- ordered Sr0.5Ca0.5O (R-3m, No. 166): Pollmann-Büttner model on r²SCAN+rVV10, with the ions' screening binding energy of the direct exciton with the ions' screening 0.1522 eV, radius of the direct exciton with the ions' screening 5.0 Å
- sodium telluride (Fm-3m, No. 225): Pollmann-Büttner model on r²SCAN+rVV10, with the ions' screening binding energy of the direct exciton with the ions' screening 0.0983 eV, radius of the direct exciton with the ions' screening 12.5 Å
- BaCdS2 (Pnma): Pollmann-Büttner model on r²SCAN, with the ions' screening binding energy of the direct exciton with the ions' screening 0.0351 eV, radius of the direct exciton with the ions' screening 14.9 Å
- InNaS2 (I-42d, No. 122): Pollmann-Büttner model on r²SCAN, with the ions' screening binding energy of the direct exciton with the ions' screening 0.0946 eV, radius of the direct exciton with the ions' screening 11.3 Å
- ordered Rb0.25K0.25Na0.5Br (R-3m, No. 166): Pollmann-Büttner model on r²SCAN+rVV10, with the ions' screening binding energy of the direct exciton with the ions' screening 0.4237 eV, radius of the direct exciton with the ions' screening 4.7 Å
- Zn4BAsO4 (I-4, No. 82): Pollmann-Büttner model on r²SCAN, with the ions' screening binding energy of the direct exciton with the ions' screening 0.0059 eV, radius of the direct exciton with the ions' screening 58.4 Å
- chalcopyrite lithium thioindate: Pollmann-Büttner model on r²SCAN, with the ions' screening binding energy of the direct exciton with the ions' screening 0.0768 eV, radius of the direct exciton with the ions' screening 12.9 Å